* interstitial Si near the interface of SiO2 on Si(001) (model 3), 4.2 Å into amorphous SiO2 from interface 1, bonded to 4 O at charge +2 and to 3 O + 1 Si at charge 0: DFT (r2SCAN) (remark: one site in one model; shallow levels aren't counted; the defect moves or rebonds away from this site) charge state of lowest formation energy over the whole Si band gap 0.00 e
* Si dangling bond (backed by two Si and one O) with added SH near the interface of La-doped HfO2/SiO2 on Si(001), d = 0.4 Å into Si, interface 4: lower Si(001)/SiO2: DFT (r2SCAN) (remark: one site in one model; shallow levels aren't counted; a lower structure may be missing; its depth differs with its charge) charge state of lowest formation energy over the whole Si band gap 0.00 e